crystal & case & theory & remark & result \\
\hline
O at the Ir Σ11 (113) symmetric tilt GB with [1$\bar{1}$0] tilt axis (fcc) & one solute atom per 0.86 nm² & r²SCAN & not checked against measurements & surface segregation energy from a substitutional site in bulk Ir, solute at its most stable site on either fracture surface (negative if bound) -4.36 eV \\
thorium at the coincidence-lattice interface of iridium (111) with the nitrogen-terminated (111) face of TiN & one solute atom per 1.02 nm², matched at 16:13 surface cells, rotated by 13.9°, TiN strained by 0.8% and 0.8% & r²SCAN & not checked against measurements; an idealized interface, with no sites tried inside the TiN & E$_{seg}$,FS (solute, bulk Ir substitutional site to Ir fracture surface, negative if bound) -5.55 eV \\